First-principles data

DFT-PBEsol run on VMo4Ir5 [P4/mmm] finished: DOS near EF (about ±0.2 eV) = 0.698 states/eV per atom, G_VRH = 180.2 GPa, Young's modulus (Voigt–Reuss–Hill average) = 457.8 GPa, C11 = 658.7 GPa, C12 = 92.94 GPa, C13 = 238.9 GPa